DFT results

C2 Ti1 Zr2 (P4/mbm, No. 127) was studied in OFR2, where its E_form equals -0.56 eV per atom. Within PET-OMat-S (machine-learned potential), Co1 Fe1 In1 (P3m1, No. 156) is found to have a V/N of 14.1 A^3/atom. Cd1 Pb1 Se2 (P63mc, No. 186) (-4.5% uniaxial strain along [11-20]) was studied in HSE06, where its calculated energy band gap equals 1.37 eV. Within r2SCAN, Co3 Si1 U2 (P63/mmc, No. 194) (+2.4% biaxial strain in the (0001) plane) (remark: doubtful) is found to have a strain energy Es of 14.68 meV atom⁻¹ and an average in-plane stress (tensile positive) of 6.813 GPa.